First-principles data

Compound & System & Method & Remark & Reactive adsorption energy E_ads vs. gas-phase adsorbate (more negative = stronger binding) [eV] \\
\hline
HBr adsorbed on the clean Ni(111) surface & coverage 1.20 per nm², reacted: split into Br (on Ni) and H (on Ni), 1 Br-H bond opened & RPBE & the same calculation in r2SCAN+rVV10 missed its lab check; other products may be lower & -1.58 \\
AlMe3 adsorbed on Si0.5Ge0.5(100)-(2×1), with one H on each dimer atom & coverage 0.82 per nm², reacted: split into AlC2H6 (on Ge) and CH3 (on Si), 1 Al-C bond opened & r2SCAN+rVV10 & not checked against measurements; one random arrangement of the alloy; counts from the monomer, though the vapour can be largely dimers; other products may be lower & -0.95 \\
HfCp2Cl2 adsorbed on hydroxylated monoclinic ZrO2(-111), with 4.5 bridging OH per nm² & coverage 0.75 per nm², reacted: split into HfC10H10Cl (on O) and Cl (on Zr), 1 Hf-Cl bond opened & HSE06-D3//r2SCAN+rVV10 & not checked against measurements; other products may be lower & -2.23 \\
atomic S adsorbed on α-cristobalite SiO2(101) with 2.4 OSiMe3 and 2.4 OH per nm² & coverage 0.61 per nm², reacted: CH3S (with CH3 from the surface, on Si) & ωB97M-V//r2SCAN+rVV10 & not checked against measurements; one of several forms of this termination; other products may be lower & -3.22 \\
NF3 adsorbed on the clean AlN(10-10) surface & coverage 1.08 per nm², reacted: split into N (on N) and 3 × F (on Al), 3 F-N bonds opened & ωB97M-V//r2SCAN+rVV10 & not checked against measurements; other products may be lower & -11.07 \\
SiH2I2 on Mo(110) bearing a (2×1) half layer of O at threefold sites & coverage 0.89 per nm², reacted: split into SiH2 (on O) and 2 × I (on Mo), 2 I-Si bonds opened & rev-vdW-DF2 & not checked against measurements; other products may be lower & -2.79 \\
Si2Cl6/α-Al2O3(0001) (clean surface) & coverage 0.73 per nm², reacted: split into Si2Cl5 (on Al and O) and Cl (on Al), 2 Si-Cl bonds opened and 1 Si-Cl bond formed & HSE06-D3//r2SCAN+rVV10 & not checked against measurements; other products may be lower & -3.58 \\
ClF3 adsorbed on the clean MgO(100) surface & coverage 0.71 per nm², reacted: split into F2Cl (on Mg) and F (on Mg), 1 Cl-F bond opened & r2SCAN+rVV10 & not checked against measurements; other products may be lower & -1.96 \\
acetylacetone (enol) adsorbed on bare bixbyite In2O3(111) & coverage 0.56 per nm², reacted: split into C5H7O2 (on In) and H (on O), 1 O-H bond opened & ωB97M-V//r2SCAN+rVV10 & other products may be lower & -2.90 \\
AlMeCl2 adsorbed on Si(100)-(2×1), with one Cl on each dimer atom & coverage 0.85 per nm², reacted: split into AlCl3 (with Cl from the surface, unbound) and CH3 (on Si), 1 Al-C bond opened & RPBE-D3//r2SCAN+rVV10 & not checked against measurements; counts from the monomer, though the vapour can be largely dimers; other products may be lower & -0.90 \\
HBr/C54-TiSi2(001) adsorption system with a bare substrate & coverage 0.64 per nm², reacted: split into Br (on Ti) and H (on Si and Ti), 1 Br-H bond opened & RPBE & not checked against measurements; the thin slab distorts; the surface is metastable, as it has a lower form; other products may be lower & -1.84 \\
SiH2I2/bixbyite-Y2O3(111) (clean surface) & coverage 0.52 per nm², reacted: split into SiH2I (on O and Y) and I (on Y), 1 I-Si bond opened & RPBE-D3//r2SCAN+rVV10 & not checked against measurements; other products may be lower & -3.69 \\
SiCl4 adsorbed on bare cubic TaN(100), distorted & coverage 0.65 per nm², reacted: split into Si (on N) and 4 × Cl (on Ta), 4 Si-Cl bonds opened & vdW-DF2 & the same calculation in r2SCAN+rVV10 missed its lab check; the thin slab distorts; the surface is metastable, as it has a lower form; other products may be lower & -3.77 \\
COS adsorbed on hydroxylated monoclinic HfO2(-111), with 2.3 terminal OH and 2.3 bridging OH per nm² & coverage 0.76 per nm², reacted: CHSO2 (with OH from the surface, on Hf) & ωB97M-V//r2SCAN+rVV10 & not checked against measurements; other products may be lower & -0.89 \\
MoO2Cl2 adsorbed on bare rutile-phase TiO2(110) & coverage 0.87 per nm², reacted: split into MoO2Cl (on O and Ti) and Cl (on Ti), 1 Mo-Cl bond opened & r2SCAN+rVV10 & not checked against measurements; depends on the slab's thickness; other products may be lower & -1.99 \\
XeF2 on an a-Si3N4 slab with 4.3 NH2 and 4.3 NH per nm² & coverage 0.86 per nm², reacted: split into Xe (unbound) and 2 × F (on Si), 2 Xe-F bonds opened & r2SCAN+rVV10 & not checked against measurements; one small patch, and a learned potential made the glass; the surface is metastable, as it has a lower form; other products may be lower & -5.25 \\
SiH4 adsorbed on hydroxylated wurtzite ZnO(0001), with 5.6 bridging OH per nm² & coverage 0.92 per nm², reacted: split into SiH3 (on O) and H (on Zn), 1 Si-H bond opened & HSE06-D3//r2SCAN+rVV10 & not checked against measurements; the slab has an unscreened polarization field; other products may be lower & -1.51 \\
atomic H adsorbed on GaN(0001), with H on three in four of the top Ga atoms & coverage 0.95 per nm², reacted: H2 (with H from the surface, unbound) & ωB97M-V//r2SCAN+rVV10 & not checked against measurements; the slab has an unscreened polarization field; other products may be lower & -1.23 \\
hexafluorobutadiene adsorbed on Ge(100)-(2×1), with one H on each dimer atom & coverage 0.78 per nm², reacted: C4HF6 (with H from the surface, on Ge), 1 C-F bond opened and 1 C-F bond formed & r2SCAN+rVV10 & not checked against measurements; other products may be lower & -2.47 \\
H2S precursor or reactant on an unpassivated β-Ga2O3(010) surface & coverage 0.73 per nm², reacted: split into SH (on Ga) and H (on O), 1 S-H bond opened & r2SCAN+rVV10 & not checked against measurements; the surface is metastable, as it has a lower form; other products may be lower & -2.76 \\
RuO4 adsorbed on amorphous Si2N2O with 1.7 NH2, 3.4 OH and 3.4 NH per nm² & coverage 0.85 per nm², reacted: RuNO4H2 (with NH2 from the surface, on Si) & HSE06-D3//r2SCAN+rVV10 & not checked against measurements; one small patch, and a learned potential made the glass; the surface is metastable, as it has a lower form; other products may be lower & -0.95 \\
ZnEt2 adsorbed on bare GaAs(110) & coverage 0.74 per nm², reacted: split into ZnC2H5 (on As) and C2H5 (on Ga), 1 Zn-C bond opened & rev-vdW-DF2//r2SCAN+rVV10 & the same calculation in r2SCAN+rVV10 missed its lab check; other products may be lower & -1.30 \\
SiH2 adsorbed on bare Ir(111) & coverage 0.98 per nm², reacted: split into SiH (on Ir) and H (on Ir), 1 Si-H bond opened & RPBE & the same calculation in r2SCAN+rVV10 missed its lab check & -4.46 \\
tricarbonyl(1,3-cyclohexadiene)ruthenium adsorbed on bare β-Mo2N(001) & coverage 0.69 per nm², reacted: split into RuC8H8O2 (on Mo and N) and CO (on Mo), 1 Ru-C bond opened & rev-vdW-DF2 & the same calculation in r2SCAN+rVV10 missed its lab check; the surface is metastable, as it has a lower form; other products may be lower & -3.91 \\
HCl adsorbate on the Ti-terminated face of bare TiN(111) & coverage 1.08 per nm², reacted: split into Cl (on Ti) and H (on Ti), 1 Cl-H bond opened & rev-vdW-DF2 & the same calculation in r2SCAN+rVV10 missed its lab check; other products may be lower & -4.41 \\
BCl3 adsorbed on the clean NiSi(010) surface, indexed in the Pnma setting with b shortest & coverage 0.89 per nm², reacted: split into BCl2 (on Ni and Si) and Cl (on Si), 1 B-Cl bond opened & rev-vdW-DF2 & not checked against measurements; the thin slab distorts; the surface is metastable, as it has a lower form; other products may be lower & -1.77 \\